Calculated properties

ordered In₀.₇₅Ga₀.₂₅ (P4/mmm, #123) was studied in r2SCAN meta-GGA, where its enthalpy of formation equals 0.06 eV/atom. InAl7N8 (Cm) was studied in HSE06 hybrid DFT, where its enthalpy of formation equals -1.27 eV/atom.